Computed values

PBEsol (partly with r2SCAN force constants) + T-matrix and Boltzmann transport predicts that Sn on Zn's site in ZnTe (F-43m) (neutral, Sn relaxed off the site, like an interstitial beside a vacancy, 1e20 defects/cm³) (remark: the same calculation in r2SCAN missed its lab check) has a mean phonon-defect scattering rate from the mass change alone (0.5 THz) of 0.020 ns⁻¹, a mean phonon-defect scattering rate from the mass change alone (1 THz) of 0.88 ns⁻¹, a mean phonon-defect scattering rate from the mass change alone (1.5 THz) of 12 ns⁻¹ and a mean phonon-defect scattering rate from the mass change alone (2 THz) of 7.2 ns⁻¹.